GGA-PBE run on ScTi6Mo in P-6m2 finished: average volume per atom = 17.7 A^3/atom
r²SCAN+D3(BJ) run on γ-Si3N4, +1.5% biaxial strain in (001), no Poisson relaxation finished: CBM effective mass = 0.38 m_0 [measured: Si3N4 (amorphous): electron mass = 0.5 m_e (film, approximate value)]
MACE-MPA-0 (machine-learned potential) run on MoW2Si6 in C222, shear strain of +4.5% between the [001] and [010] directions finished: E(ε) − E(0) = 15.85 meV per atom, shear stress σ_s = 8.243 GPa
PBE0 run on TiGeSiO6 in P2, -2.4% uniaxial strain along [001] finished: computed smallest valence-to-conduction band gap at the same k-point = 6.830 eV
GGA-PBEsol run on Pb2ZrTiO6 in Cm (remark: doubtful) finished: CBM effective mass = 0.37 m_0
r²SCAN run on NbRuO4 in Cmmm finished: computed energy gap = 0.00 eV
GGA-PBE run on defect chalcopyrite In2ZnSe4 finished: hole eff. mass (directional harmonic avg.) = 0.258 m_0
GFN1-xTB (tight binding) run on GeSi2 in P3m1 finished: CBM effective mass = 0.32 m_0
optB88-vdW run on Zn2CdSSe2 in Cm finished: computed smallest valence-to-conduction band gap at the same k-point = 0.855 eV
DFT-LDA run on wurtzite GaP finished: shear modulus (VRH average) = 52.26 GPa, VRH-averaged elastic modulus E = 131.8 GPa, C11 = 168.7 GPa, C12 = 61.34 GPa, C13 = 43.21 GPa [measured: GaP (F-43m): shear modulus = 56 GPa (polycrystal, 298 K), Young's modulus = 140 GPa]
PET-OMat-S (machine-learned potential) run on ordered Sn0.5Ge0.5 in C2/m finished: average volume per atom = 23.9 A^3/atom
PBE+U run on BaCrNO5 in Cm finished: average volume per atom = 16.5 A^3/atom